Calculated properties

Task: estimate the DFT (r2SCAN) result for TaRe3Be8 in P3m1.
Answer: imaginary part of the dielectric constant due to interband transitions at 3 eV 22 and imaginary part of the dielectric constant due to interband transitions at 5 eV 12

Task: estimate the DFT (r2SCAN) result for tetragonal HfZr2Pd in P4/mmm, no. 123.
Answer: imaginary part of the dielectric constant due to interband transitions at 0.5 eV 71, imaginary part of the dielectric constant due to interband transitions at 0.75 eV 53, imaginary part of the dielectric constant due to interband transitions at 1 eV 39, imaginary part of the dielectric constant due to interband transitions at 1.25 eV 31, imaginary part of the dielectric constant due to interband transitions at 1.5 eV 42 and imaginary part of the dielectric constant due to interband transitions at 2 eV 25

Task: estimate the DFT (r2SCAN) result for orthorhombic Sc3IrB7 in Cmcm, no. 63.
Answer: imaginary part of the dielectric constant due to interband transitions at 3 eV 12 and imaginary part of the dielectric constant due to interband transitions at 5 eV 9.2

Q: What does DFT (r2SCAN) give for MnCo2Ru in P4/mmm?
A: The imaginary part of the dielectric constant due to interband transitions at 3 eV is 19 and the imaginary part of the dielectric constant due to interband transitions at 5 eV is 7.5.

Q: What does DFT (r2SCAN) give for trigonal LaScPd2Ge2 in P-3m1, no. 164?
A: The imaginary part of the dielectric constant due to interband transitions at 0.5 eV is 24, the imaginary part of the dielectric constant due to interband transitions at 0.75 eV is 28, the imaginary part of the dielectric constant due to interband transitions at 1 eV is 19, the imaginary part of the dielectric constant due to interband transitions at 1.25 eV is 12, the imaginary part of the dielectric constant due to interband transitions at 1.5 eV is 11 and the imaginary part of the dielectric constant due to interband transitions at 2 eV is 11.

Q: What does DFT (r2SCAN) give for Nd3Ag4Sn4 in Immm?
A: The imaginary part of the dielectric constant due to interband transitions at 3 eV is 19 and the imaginary part of the dielectric constant due to interband transitions at 5 eV is 6.7.

Q: What does DFT (r2SCAN) give for Mn2FeGe in P4/mmm?
A: The imaginary part of the dielectric constant due to interband transitions at 3 eV is 15 and the imaginary part of the dielectric constant due to interband transitions at 5 eV is 9.5.

Task: estimate the DFT (r2SCAN) result for rhombohedral Mg4Zn2In in R-3m, no. 166.
Answer: imaginary part of the dielectric constant due to interband transitions at 0.5 eV 105, imaginary part of the dielectric constant due to interband transitions at 0.75 eV 71, imaginary part of the dielectric constant due to interband transitions at 1 eV 47, imaginary part of the dielectric constant due to interband transitions at 1.25 eV 44, imaginary part of the dielectric constant due to interband transitions at 1.5 eV 43 and imaginary part of the dielectric constant due to interband transitions at 2 eV 22

Q: What does r²SCAN+rVV10 give for Y2S in P-3m1?
A: The imaginary part of the dielectric constant due to interband transitions at 3 eV is 5.2 and the imaginary part of the dielectric constant due to interband transitions at 5 eV is 5.7.

Q: What does DFT (r2SCAN) give for Y2AuO2 in I4/mmm?
A: The imaginary part of the dielectric constant due to interband transitions at 0.5 eV is 11, the imaginary part of the dielectric constant due to interband transitions at 0.75 eV is 4.3, the imaginary part of the dielectric constant due to interband transitions at 1 eV is 1.4, the imaginary part of the dielectric constant due to interband transitions at 1.25 eV is 0.75, the imaginary part of the dielectric constant due to interband transitions at 1.5 eV is 1.1 and the imaginary part of the dielectric constant due to interband transitions at 2 eV is 1.0.

Q: What does DFT (r2SCAN) give for hexagonal CoAl3 in P63/mmc, no. 194?
A: The imaginary part of the dielectric constant due to interband transitions at 3 eV is 18 and the imaginary part of the dielectric constant due to interband transitions at 5 eV is 17.

Task: estimate the DFT (r2SCAN) result for monoclinic La2ScZrP4 in P2/m, no. 10.
Answer: imaginary part of the dielectric constant due to interband transitions at 3 eV 10 and imaginary part of the dielectric constant due to interband transitions at 5 eV 8.7

Task: estimate the DFT (r2SCAN) result for monoclinic Hf8C3N2 in C2/m, no. 12.
Answer: imaginary part of the dielectric constant due to interband transitions at 3 eV 11 and imaginary part of the dielectric constant due to interband transitions at 5 eV 6.6

Q: What does DFT (r2SCAN) give for trigonal Sr3ScTi2O9 in P-3m1, no. 164?
A: The imaginary part of the dielectric constant due to interband transitions at 0.5 eV is 3.9, the imaginary part of the dielectric constant due to interband transitions at 0.75 eV is 1.1, the imaginary part of the dielectric constant due to interband transitions at 1 eV is 0.41, the imaginary part of the dielectric constant due to interband transitions at 1.25 eV is 0.11, the imaginary part of the dielectric constant due to interband transitions at 1.5 eV is 0.02 and the imaginary part of the dielectric constant due to interband transitions at 2 eV is 0.01.

Task: estimate the DFT (r2SCAN) result for monoclinic CaPdAl11 in C2/m, no. 12.
Answer: imaginary part of the dielectric constant due to interband transitions at 3 eV 12 and imaginary part of the dielectric constant due to interband transitions at 5 eV 3.7

Task: estimate the DFT (r2SCAN) result for monoclinic FeCo4 in C2/m, no. 12.
Answer: imaginary part of the dielectric constant due to interband transitions at 0.5 eV 59, imaginary part of the dielectric constant due to interband transitions at 0.75 eV 24, imaginary part of the dielectric constant due to interband transitions at 1 eV 15, imaginary part of the dielectric constant due to interband transitions at 1.25 eV 9.7, imaginary part of the dielectric constant due to interband transitions at 1.5 eV 9.3 and imaginary part of the dielectric constant due to interband transitions at 2 eV 14